DFT (PBEsol) run on Ti4PdPt3Sn4 (P-43m) finished: hole mass (harmonic mean over directions) = 0.782 m_e
DFT (PBEsol) run on monoclinic MgCdZn2Se2S2 (Cm, #8) finished: hole mass (harmonic mean over directions) = 0.353 m_e, energy of mixing from MgCdZn2Se4 and MgCdZn2S4 in the Cm structure = -0.011 meV/atom
DFT (PBE) run on trigonal Zn3SeTe2 (P3m1, #156) finished: hole mass (harmonic mean over directions) = 0.184 m_e
DFT (PBEsol) run on tetragonal Cs2AgBiIBr5 (I4mm, #107) finished: hole mass (harmonic mean over directions) = 0.325 m_e, highest zone-centre vibration of the computed cell = 167.7 cm⁻¹